Simulation summary

| Compound | Case | Functional | Remark | Result |
|---|---|---|---|---|
| O diffusion along the coincidence interface of Ir(111) with two sheets of graphene | coincidence lattice of 13:16 surface meshes, azimuthal rotation 13.9°, graphene strained by -0.5% and -0.5% | rev-vdW-DF2 | the same calculation in r2SCAN missed its lab check; an idealized interface | energy of the substitutional O above the most stable state of O there 1.28 eV; energy of the interstitial O above the most stable state of O there 0.00 eV |
| O diffusion along the Σ13 (320)[001] symmetric tilt grain boundary in fcc Cu | - | r²SCAN | this method missed its lab check | energy of the substitutional O above the most stable state of O there 0.12 eV; energy of the interstitial O above the most stable state of O there 0.00 eV |
| O diffusion along the Ru(0001)/N-terminated TiN(111) coincidence interface | 16:13 lattice match, 13.9° rotation, strains of 0.3% and 0.3% in TiN | GGA-PBEsol | the same calculation in r2SCAN missed its lab check; an idealized interface | energy of the substitutional O above the most stable state of O there 0.00 eV |
| O diffusion along the coincidence interface of Rh(111) with TiN(001) | 16:11 lattice match, 4.3° rotation, strains of 2.4% and -0.8% in TiN | RPBE | the same calculation in r2SCAN missed its lab check; an idealized interface | energy of the substitutional O above the most stable state of O there 0.00 eV; energy of the interstitial O above the most stable state of O there 0.10 eV |